Computed values

[PBEsol] zircon-type HfSiO₄, (110)-oriented surface, 4.6 Å thick film: theoretical band gap = 4.0 eV; vs measured: bulk HfSiO4 (amorphous): band gap = 6.0 eV
[revPBE] InSb₃S₃Te₃, freestanding sheet (remark: doubtful): IP = 5.4 eV